formula, case, method, remark, result
V_OH defect (one H inside an O vacancy) in a-In-W-Zn-O with In:W:Zn = 3:1:2, site mean, HSE06, a learned potential made the glass; not checked against measurements, "ΔEr per H, empty vacancy (charge 0) + H2(g) → filled vacancy (charge +1), Fermi level at the conduction-band minimum, negative = exothermic 0.26 eV; ΔEr per H, empty vacancy (charge +2) + H2(g) → filled vacancy (charge +1), Fermi level at the conduction-band minimum, negative = exothermic -0.79 eV"
V_OH defect (one H inside an O vacancy) in a-In-Ga-Zn-O with In:Ga:Zn = 4:1:1, site mean, HSE06 (relaxed in HSE06), a learned potential made the glass; not checked against measurements, "ΔEr per H, empty vacancy (charge +2) + H2(g) → filled vacancy (charge +1), Fermi level at the conduction-band minimum, negative = exothermic 0.09 eV"
an O vacancy holding one H in amorphous In-La oxide (In:La = 5:1), mean over sites, HSE06 (relaxed in HSE06), a learned potential made the glass; not checked against measurements, "ΔEr per H, empty vacancy (charge 0) + H2(g) → filled vacancy (charge +1), Fermi level at the conduction-band minimum, negative = exothermic -0.23 eV; ΔEr per H, empty vacancy (charge +2) + H2(g) → filled vacancy (charge +1), Fermi level at the conduction-band minimum, negative = exothermic -0.20 eV"